Calculated properties

B2PAs [I-42d] by GFN1-xTB (tight binding) -> computed band gap 1.6 eV
Be2CdZnTe4 [P3m1] by PBEsol+U -> volume 26 Å³ per atom
CS14 [R-3m], at 6 GPa by RS-DDH -> computed smallest direct gap 3.311 eV
CdHg3Te4 [I-42m], at 2 GPa by LDA -> volume 33 Å³ per atom
Hf2N2S [P-3m1], +0.75% uniaxial strain along [0001] by r2SCAN -> mean transverse strain -0.160 %
Sr2ZnO3 [Immm] by HSE06 -> energy of formation -2.3 eV per atom
Hg2Cd3S4Se [R3m] by Stillinger-Weber (force field) (remark: without LO-TO splitting) -> top optical phonon 375 cm⁻¹
Ga4Se7S [P1] by PBEsol -> mean electron mass 0.18 electron masses
BP [P63/mmc] by rVV10 -> highest zone-centre vibration of the computed cell 943.0 cm⁻¹
W3MoS4O4 [Pm], -1% uniaxial strain along [100] by r2SCAN+D3(BJ) -> computed smallest direct gap 1.187 eV
MgCdSeS [Pmm2], -1.5% biaxial strain in the (001) plane by HSE06 -> longest distance from Se to its first shell of neighbours 2.802 Å, strain normal to the (001) plane 1.151 %
V4N2AsSb [P-6m2] by r2SCAN -> density of states within about 0.2 eV of the Fermi level 0.857 states/eV per atom